Simulation summary

At the DFT (r2SCAN) level, BaGaSn₃ (space group I4mm, tetragonal) shows an ε_2^inter(0.5 eV) of 31, an ε_2^inter(0.75 eV) of 13, an ε_2^inter(1 eV) of 16, an ε_2^inter(1.25 eV) of 21, an ε_2^inter(1.5 eV) of 24 and an ε_2^inter(2 eV) of 25.

According to r²SCAN+rVV10, RbMg₂Cd₂Sb₃ (space group Pmmm, orthorhombic) has an E_hull of 0.0 meV per atom, a cohesive energy of 2.38 eV/atom, a mass density of 4.90 g/cm³ and a ΔH_f (incl. SOC) of -0.437 eV/atom.